Hf$_3$Pd$_2$Sn$_3$ (P$\bar{6}$2m, no. 189) by r2SCAN -> cell volume per atom 20.3 Å³ per atom
CdZn2HgS4 (I-4), on the lattice of CdZn2HgSe4 by HSE06 -> mean nearest-neighbour distance 2.520 Å, average nearest-neighbor distance at the 4-coordinate S site 2.569 Å